Calculated properties

We ran DFT-PBEsol on NbWGe2Si2 (C2/m) and found that its density of states within about 0.2 eV of the Fermi level is 0.261 states/eV per atom.
We ran DFT-PBEsol on the orthorhombic PtNiSi2 (100) surface (No. 31) (5.3 Å thick film) and found that its density of states within about 0.2 eV of the Fermi level is 0.450 states/eV per atom.
When the monoclinic Ni3Al4 (001) surface (No. 12) (9.1 Å thick film) is calculated with DFT (LDA), the density of states within about 0.2 eV of the Fermi level is 0.533 states/eV per atom.
We ran DFT (r2SCAN) on the tetragonal NbCo2Al (110) surface (No. 123) (7.9 Å thick film) and found that its density of states within about 0.2 eV of the Fermi level is 1.038 states/eV per atom.
We ran DFT-PBE on the rhombohedral dibarium nitride (11-20) surface (No. 166) (8.1 Å thick film) and found that its density of states within about 0.2 eV of the Fermi level is 0.423 states/eV per atom.
We ran optB88-vdW on monoclinic TiSnS4 (No. 12) and found that its density of states within about 0.2 eV of the Fermi level is 0.210 states/eV per atom.
When the (001) surface of Cu (Fm-3m) (7.1 Å film) is calculated with revPBE, the density of states within about 0.2 eV of the Fermi level is 0.315 states/eV per atom.
When orthorhombic ruthenium diboride is calculated with DFT-PBEsol, the density of states within about 0.2 eV of the Fermi level is 0.210 states/eV per atom.